First-principles data

anisotropic Eliashberg theory in r2SCAN predicts that Cd4InO5 [I4/m, No. 87] (spin-orbit: if heavy) has an anisotropic Eliashberg Tc (r2SCAN, with any spin-orbit correction) of 0.0 K.

an independent-particle absorption spectrum (r2SCAN, shifted to HSE06's gap) predicts that O2SnZn [P21/c, No. 14] has a computed absorption onset offset E_onset − Eg of 0.05 eV, a birefringence (λ = 589 nm) of 0.049 and a 589 nm refractive index of 2.23.

r2SCAN predicts that Cu5PdZn6 [P-3m1, No. 164] has a resistivity ρ at 300 K of 6 micro-ohm cm.

r2SCAN+U predicts that the Cr2NiO6Pt (10-17) surface [R3, No. 146] (remark: may be polar) has a γ_surf of 1.8 J/m².